Calculated properties

crystal  symmetry  case  functional  remark  result  experiment
ZrTiIr4Cu2  P4/mmm  -1% biaxial strain in the (100) plane  DFT-PBEsol  -  V/N 14.0 A^3/atom  -
LaLuGeN2O2  P3m1  -  rSCAN  -  computed E_g (direct) 1.872 eV  -
dhcp Pd  -  -  MEAM (force field)  -  C44 41.63 GPa; isotropic Poisson ratio (VRH) 0.379; longitudinal wave speed c_L in a polycrystal 4.694 km/s; polycrystalline transverse sound velocity 2.075 km/s; θ_D from elastic constants 284.6 K  Pd (Fm-3m): longitudinal speed of sound = 4.599 km/s (298 K, quasi-isotropic); Pd (fcc, Fm-3m): Poisson's ratio = 0.394 (298 K, annealed), transverse speed of sound = 1900 m/s, Debye temperature = 274 K
KClF6  R-3m  -  BLYP+D3  -  min. optical phonon freq. at Γ (imag. as negative) 50.24 cm-1  -
NbMo3S8  Imm2  -  r2SCAN+D3(BJ)  -  N(E) within ~0.4 eV of E_F 0.269 states/eV per atom  -
Mn2Co3Pt4Ni3  P2/m  -  MACE-MPA-0 (machine-learned potential)  -  min. optical phonon freq. at Γ (imag. as negative) 60.53 cm-1  -
Cu3P2O8  No. 2  -  DFT-HSE06  not the ground state  computed E_g 3.38 eV  -
NbNi3  No. 166  -  DFT-PBEsol  -  unit-cell parameter a 5.075 Å; lattice constant c 19.24 Å; mass density 9.371 g/cc; average distance from each atom to its closest neighbor 2.503 Å  -
BaSrHgGe  No. 216  -  DFT-PBEsol  without LO-TO splitting  maximum zone-center phonon frequency (no LO-TO splitting) 106 cm-1  -
ordered Zn0.25Cd0.75S  No. 6  -  DFT-PBEsol  -  hole effective mass (harmonic mean over directions) 0.360 m_0; median ħω of optical transitions 5.566 eV  -
Pd2TeSeS2  P1  P1 order with 56% unlike pairs  AM05  doubtful: it includes the strain energy of another functional's geometry  energy relative to the P21 ordering 1.968 meV/atom  -
Y2CoReCSi2  No. 8  -  DFT-PBEsol  -  ΔE_f -0.71 eV atom⁻¹  -